Simulation summary

Compound	Space group	Method	Remark	Result
C3 La2 Mn2	C2/m	DFT (r2SCAN)	-	La 5d electron count per atom (filled states) 2.1; La 4f electron count per atom (filled states) 0.2; occupied La 4f band center relative to the Fermi level -2.12 eV; Mn 3d electron count per atom (filled states) 5.7; occupied Mn 3d band center relative to the Fermi level -2.68 eV; C 2p electron count per atom (filled states) 3.2
F6 Np1 Zn1	Fm3̄m	r2SCAN+U	-	mean atomic volume 18.4 Å³ per atom
Br4 I1 Rb1 Ti1	C2/m	r2SCAN+rVV10	-	Rb 4p electron count per atom (filled states) 6.0; DOS-weighted average of E − E_VBM over occupied Rb 4p states -9.77 eV; Ti 3d electron count per atom (filled states) 2.5; DOS-weighted average of E − E_VBM over occupied Ti 3d states -2.58 eV; I 5p electron count per atom (filled states) 5.4; DOS-weighted average of E − E_VBM over occupied I 5p states -0.84 eV
Ag3 As1 S3	R3c	DFT (r2SCAN)	-	Ag 4d electron count per atom (filled states) 9.8; DOS-weighted average of E − E_VBM over occupied Ag 4d states -3.92 eV; As 4s electron count per atom (filled states) 1.8; DOS-weighted average of E − E_VBM over occupied As 4s states -11.12 eV; As 4p electron count per atom (filled states) 2.8; S 3p electron count per atom (filled states) 4.7
Mo2 W1	C2/m	DFT (r2SCAN)	-	density of states at the Fermi energy including spin-orbit interaction 0.47 per eV per atom
Br1 Cd1 H1 O1	P6₃mc	r2SCAN+rVV10	-	me* 0.28 mₑ
MgSbS2Cl	C2/m	r2SCAN+rVV10	-	bulk modulus K 40 GPa
Rb3Ho2YS6	C2/m	hybrid DFT (HSE06)	4f levels left out	calculated VBM–CBM gap 3.23 eV